Simulation summary

| crystal | system | theory | remark | Hf 4f XPS binding energy difference (solid vs. Fermi level minus gas-phase HfF4 vs. vacuum level) [eV] |
|---|---|---|---|---|
| amorphous HfO2 between TiN(001) electrodes with 5.2 more O per nm² | Hf atom (bonded to 6 O at 1.96 to 2.45 Å; 5.5 Å into the amorphous HfO2 from the electrode's outer plane) in a stack | LAK ΔSCF on r2SCAN geometries | atoms' shifts narrowly missed their lab check; one small model of the interface; the stack has a lower, rebuilt form; the oxide's binding energies are probably too high | -8.74 |